At the DD-PBE0 on HSE06 geometries level, Pd on Ti's site in tetragonal SrTiO3 (I4/mcm) (charge -1, spin 1/2, about C1 symmetry) (remark: some of the distortion may be the host's own) shows a N↑ − N↓ summed over all O atoms of 0.30 electrons, a N↑ − N↓ summed over all Pd atoms of 0.61 electrons, a N↑ − N↓ summed over all Sr atoms of -0.01 electrons and a N↑ − N↓ summed over all Ti atoms of 0.09 electrons.